Simulation summary

With G0W0@r2SCAN, we obtain for BiIrSe$_{2}$ in R-3m an excited-electron lifetime at 2 eV from one-shot GW of 9.2 fs, a G0W0 electron inelastic mean free path at 2 eV of 4.9 nm, a G0W0 electron inelastic mean free path at 5 eV of 2.0 nm, an inelastic lifetime τ of 2 eV holes in the G0W0 approximation of 6.5 fs and an inelastic scattering length of holes at 2 eV in the G0W0 approximation of 2.1 nm.
Calculations on ordered Mg$_{0.75}$Hg$_{0.25}$ in Pm-3m with G0W0@r2SCAN yield an excited-electron lifetime at 2 eV from one-shot GW of 8.3 fs, a G0W0 electron inelastic mean free path at 2 eV of 10.3 nm, a G0W0 electron inelastic mean free path at 5 eV of 2.4 nm, an inelastic lifetime τ of 2 eV holes in the G0W0 approximation of 6.8 fs and an inelastic scattering length of holes at 2 eV in the G0W0 approximation of 7.2 nm.